Simulation summary

DFT (PBEsol) gives Co2PtNi in C2/m a distance from cobalt to the closest atom in its first coordination shell of 2.439 Å and a maximum distance from Co to its first-shell neighbors of 2.641 Å.
DFT (PBEsol) gives CuAu₂Co in C2/m a distance from cobalt to the closest atom in its first coordination shell of 2.659 Å and a maximum distance from Co to its first-shell neighbors of 2.808 Å.
DFT (PBE) predicts that CoFe₇ in C2/m has a distance from cobalt to the closest atom in its first coordination shell of 2.454 Å and a maximum distance from Co to its first-shell neighbors of 2.462 Å.
DFT (PBEsol) predicts that Fe4CoPt2Ni in Cm has a distance from cobalt to the closest atom in its first coordination shell of 2.416 Å and a maximum distance from Co to its first-shell neighbors of 2.603 Å.
DFT (PBE) gives Ni₂CoRu in Cc a distance from cobalt to the closest atom in its first coordination shell of 2.487 Å and a maximum distance from Co to its first-shell neighbors of 2.614 Å.
DFT (PBEsol) predicts that CuNiCo in Cm has a distance from cobalt to the closest atom in its first coordination shell of 2.394 Å and a maximum distance from Co to its first-shell neighbors of 2.525 Å.
DFT (PBE) predicts that Ni₂PtCoSi₄ in P2₁/m has a distance from cobalt to the closest atom in its first coordination shell of 2.301 Å and a maximum distance from Co to its first-shell neighbors of 2.829 Å.
DFT (PBEsol) predicts that Fe2Co3PtNi6 in Pm has a distance from cobalt to the closest atom in its first coordination shell of 2.428 Å and a maximum distance from Co to its first-shell neighbors of 2.617 Å.
DFT (PBEsol) gives CoIr₂Ru₃ in C2/m a distance from cobalt to the closest atom in its first coordination shell of 2.585 Å and a maximum distance from Co to its first-shell neighbors of 2.659 Å.
DFT (PBE) predicts that NiCoTe₂ in P-3m1 (-1% uniaxial strain along [0001]) (remark: doubtful) has a distance from cobalt to the closest atom in its first coordination shell of 2.618 Å and a maximum distance from Co to its first-shell neighbors of 2.619 Å.
DFT (PBE) gives NiPd₃Co₂Fe₂ in P2/m a distance from cobalt to the closest atom in its first coordination shell of 2.542 Å and a maximum distance from Co to its first-shell neighbors of 2.717 Å.
DFT (PBE) gives Cu₂NiCo₃ in Cm a distance from cobalt to the closest atom in its first coordination shell of 2.407 Å and a maximum distance from Co to its first-shell neighbors of 2.587 Å.
rev-vdW-DF2 gives CoNiI4 in C2/m a distance from cobalt to the closest atom in its first coordination shell of 2.641 Å and a maximum distance from Co to its first-shell neighbors of 2.668 Å.
DFT (PBEsol) predicts that Ru3Co in P-6m2 (+2% biaxial strain in the (0001) plane) (remark: doubtful) has a distance from cobalt to the closest atom in its first coordination shell of 2.518 Å and an ε⊥ (normal to the (0001) plane) of -1.710 %.
DFT (PBE) predicts that ordered CoGe₀.₅Si₀.₅ in P2₁ has a distance from cobalt to the closest atom in its first coordination shell of 2.318 Å and a maximum distance from Co to its first-shell neighbors of 2.828 Å.
DFT (PBEsol) gives Co4B3 in C2/c a distance from cobalt to the closest atom in its first coordination shell of 1.979 Å and a maximum distance from Co to its first-shell neighbors of 2.226 Å.